Computed values

Formula  Symmetry  Theory  Density of electronic states g(E) within roughly 0.2 eV on either side of the Fermi level [states/eV per atom]
Hf2Mo  Cmcm  optB86b-vdW  1.120